Calculated properties

anatase TiO2(101) fluorinated to 5.2 terminal and 5.2 bridging F per nm², surface Ti atom (bonded to 5 O, and to O of the adsorbate; 2.6 Å below the adsorbate-free surface's top heavy atom) beside reacted MoO2Cl2 (turned into Cl2FMoO2 (with F from the slab, on F and Ti)), coverage 0.86 × 10¹⁴ cm⁻² by HSE06 ΔSCF on r2SCAN+rVV10 geometries (remark: its lab check passed, but had no case like this; its calibration, in a metal, may not carry over; other products may be lower; functionals disagree widely; less sure for a transition metal in a compound) → Ti 2p3/2 core-level binding energy (CLBE, from the surface's pre-adsorption vacuum level, aligned to one measured peak) 465.70 eV